Task: estimate the rev-vdW-DF2//r2SCAN+rVV10 result for RuCp2 adsorbed on amorphous Al2O3 with 7.2 OH per nm² (coverage 0.90 per nm², intact) (remark: not checked against measurements; one small patch, and a learned potential made the glass; the surface is metastable, as it has a lower form).
Answer: adsorption energy (negative if bound) -0.75 eV